Simulation summary

compound, space group, case, functional, remark, highest optical phonon frequency at Γ [cm⁻¹], measured
tetragonal Nb2CoZn, "P4/mmm, No. 123", -, PET-OMat-S (machine-learned potential), without LO-TO splitting, 210, -
tetragonal CaRuAs, "P4/nmm, No. 129", -, r2SCAN+D3(BJ), without LO-TO splitting, 250, -
KCaSbBr2Cl4, C2, -, DFT (PBEsol), without LO-TO splitting, 247, -
trigonal Sr3Ta2TiO9, "P-3m1, No. 164", -, SevenNet-l3i5 (machine-learned potential), without LO-TO splitting, 704, -
hexagonal CsCoBr3, "P63/mmc, No. 194", -, MACE-MPA-0 (machine-learned potential), without LO-TO splitting, 184, -
Ba2CoCuN, P4/mmm, -, MACE-MPA-0 (machine-learned potential), without LO-TO splitting, 615, -
cubic Pd2CuGe, "Fm-3m, No. 225", -, DFT (PBEsol), without LO-TO splitting, 196, -
tetragonal Ag2Cu2TiS4, "I-42m, No. 121", -, r2SCAN meta-GGA, without LO-TO splitting, 427, -
CsKCu2C4, P4/mmm, -, SevenNet-0 (machine-learned potential), without LO-TO splitting, 1925, -
rhombohedral Na5AuAs2, "R-3m, No. 166", -, DFT (PBEsol), without LO-TO splitting, 209, -
orthorhombic Fe3Co2PtNi2, "Fmmm, No. 69", -, EAM (force field), without LO-TO splitting, 301, -
β-BeO, -, "biaxial ε∥ = -0.5%, (001) plane", Tersoff (force field), without LO-TO splitting, 2018, "unstrained BeO (bromellite, P63mc): highest zone-centre phonon 1097 cm⁻¹ (Raman)"
Co4Cu3, R-3m, -, SevenNet-l3i5 (machine-learned potential), without LO-TO splitting, 340, -
monoclinic CoPt2Al4, "C2/m, No. 12", -, SevenNet-0 (machine-learned potential), without LO-TO splitting, 334, -
Li4Au3Sb, I4/mmm, -, PET-MAD-S 1.6 (machine-learned potential), without LO-TO splitting, 362, -
C17H13F3O5S, P-1, at 1 GPa, rVV10, without LO-TO splitting, 3168, -
PuSe, Pm-3m, -, DFT (PBEsol), without LO-TO splitting, 122, -
Cs2Hg2Te3, C2/m, -, PET-OMat-S (machine-learned potential), without LO-TO splitting, 129, -
tetragonal NaLiRaSnTe4, "I-4, No. 82", -, PET-MAD-S 1.6 (machine-learned potential), without LO-TO splitting, 290, -
HfMo2, Fd-3m, -, r2SCAN meta-GGA, without LO-TO splitting, 334, -
tetragonal PtCoGeSi, "P4mm, No. 99", -, DFT-LDA, without LO-TO splitting, 382, -
Cd2ZnS2Se, P3m1, at 1.5 GPa, DFT (PBEsol), without LO-TO splitting, 311, -
orthorhombic Na2TeO4, "Cmcm, No. 63", -, MACE-MPA-0 (machine-learned potential), without LO-TO splitting, 772, -
cubic Ni2CoSn, "F-43m, No. 216", -, SevenNet-0 (machine-learned potential), without LO-TO splitting, 187, -